Eu₂CeSi₄ [Immm] by r²SCAN => absorptive part of the interband relative permittivity at 0.5 eV 47, absorptive part of the interband relative permittivity at 0.75 eV 35, absorptive part of the interband relative permittivity at 1 eV 28, absorptive part of the interband relative permittivity at 1.25 eV 22, absorptive part of the interband relative permittivity at 1.5 eV 17, absorptive part of the interband relative permittivity at 2 eV 11
Zn₇Cu₂Pd₂ [Imm2] by r²SCAN => absorptive part of the interband relative permittivity at 3 eV 10, absorptive part of the interband relative permittivity at 5 eV 5.2
PdCuZn2 [Fm-3m] by r²SCAN => absorptive part of the interband relative permittivity at 0.5 eV 8.6, absorptive part of the interband relative permittivity at 0.75 eV 2.8, absorptive part of the interband relative permittivity at 1 eV 1.6, absorptive part of the interband relative permittivity at 1.25 eV 0.95, absorptive part of the interband relative permittivity at 1.5 eV 0.60, absorptive part of the interband relative permittivity at 2 eV 0.49
Y3RuGa3Si2 [P-62m] by r²SCAN => absorptive part of the interband relative permittivity at 0.5 eV 15, absorptive part of the interband relative permittivity at 0.75 eV 21, absorptive part of the interband relative permittivity at 1 eV 18, absorptive part of the interband relative permittivity at 1.25 eV 21, absorptive part of the interband relative permittivity at 1.5 eV 21, absorptive part of the interband relative permittivity at 2 eV 18
Sn₃Ga₄In₂ [C2/m] by r²SCAN => absorptive part of the interband relative permittivity at 0.5 eV 193, absorptive part of the interband relative permittivity at 0.75 eV 100, absorptive part of the interband relative permittivity at 1 eV 82, absorptive part of the interband relative permittivity at 1.25 eV 54, absorptive part of the interband relative permittivity at 1.5 eV 38, absorptive part of the interband relative permittivity at 2 eV 23
YScS [P3m1] by r²SCAN => absorptive part of the interband relative permittivity at 0.5 eV 38, absorptive part of the interband relative permittivity at 0.75 eV 31, absorptive part of the interband relative permittivity at 1 eV 29, absorptive part of the interband relative permittivity at 1.25 eV 23, absorptive part of the interband relative permittivity at 1.5 eV 13, absorptive part of the interband relative permittivity at 2 eV 11
PdBaH₄ [Cmcm] by r²SCAN => absorptive part of the interband relative permittivity at 3 eV 1.6, absorptive part of the interband relative permittivity at 5 eV 2.5
Cr₃V₃Si₂ [R32] by r²SCAN => absorptive part of the interband relative permittivity at 3 eV 24, absorptive part of the interband relative permittivity at 5 eV 8.9
Mo₃TiB₄ [Amm2] by r²SCAN => absorptive part of the interband relative permittivity at 3 eV 15, absorptive part of the interband relative permittivity at 5 eV 14
Ni₂Sc₆Si [Immm] by r²SCAN => absorptive part of the interband relative permittivity at 3 eV 12, absorptive part of the interband relative permittivity at 5 eV 7.5
Fe₂NpSi₂ [I4/mmm] by r²SCAN => absorptive part of the interband relative permittivity at 3 eV 12, absorptive part of the interband relative permittivity at 5 eV 8.9
Ba2Pt4Ge3Bi [P-4m2] by r²SCAN => absorptive part of the interband relative permittivity at 0.5 eV 52, absorptive part of the interband relative permittivity at 0.75 eV 35, absorptive part of the interband relative permittivity at 1 eV 37, absorptive part of the interband relative permittivity at 1.25 eV 24, absorptive part of the interband relative permittivity at 1.5 eV 22, absorptive part of the interband relative permittivity at 2 eV 20
InIr₄Y [F4̄3m] by r²SCAN => absorptive part of the interband relative permittivity at 0.5 eV 121, absorptive part of the interband relative permittivity at 0.75 eV 71, absorptive part of the interband relative permittivity at 1 eV 46, absorptive part of the interband relative permittivity at 1.25 eV 41, absorptive part of the interband relative permittivity at 1.5 eV 25, absorptive part of the interband relative permittivity at 2 eV 49
Pu₃Sb [Pm3̄m] by r²SCAN+rVV10 => absorptive part of the interband relative permittivity at 0.5 eV 39, absorptive part of the interband relative permittivity at 0.75 eV 39, absorptive part of the interband relative permittivity at 1 eV 25, absorptive part of the interband relative permittivity at 1.25 eV 31, absorptive part of the interband relative permittivity at 1.5 eV 28, absorptive part of the interband relative permittivity at 2 eV 20
TaV5Mo4 [P4/mmm] by r²SCAN => absorptive part of the interband relative permittivity at 0.5 eV 102, absorptive part of the interband relative permittivity at 0.75 eV 48, absorptive part of the interband relative permittivity at 1 eV 30, absorptive part of the interband relative permittivity at 1.25 eV 27, absorptive part of the interband relative permittivity at 1.5 eV 27, absorptive part of the interband relative permittivity at 2 eV 27
Er5Pt3 [P63/mcm] by r²SCAN => absorptive part of the interband relative permittivity at 3 eV 9.0, absorptive part of the interband relative permittivity at 5 eV 8.6